DFT results

Within DFT (LDA), Ni4SnSiO8 in F-43m (remark: doubtful: it includes the strain energy of another functional's geometry) is found to have an enthalpy of mixing ΔH_mix from the Fd-3m end members Ni2SiO4 and Ni2SnO4 of 18.01 meV/atom.